PET-MAD-S 1.6 (machine-learned potential) predicts that tetragonal Ba2Sr2SiGe in P-4m2 has an E_mix (ref. BaSrSi and BaSrGe, both F-43m) of -0.470 meV atom⁻¹. DFT (r2SCAN) gives cubic Ba4Sr4Si3Ge in P-43m an E_mix (ref. BaSrSi and BaSrGe, both F-43m) of -0.020 meV atom⁻¹. PBEsol+D3(BJ) predicts that cubic Ba4Sr4SiGe3 in P-43m (remark: doubtful: it includes the strain energy of another functional's geometry) has an E_mix (ref. BaSrSi and BaSrGe, both F-43m) of 0.216 meV atom⁻¹.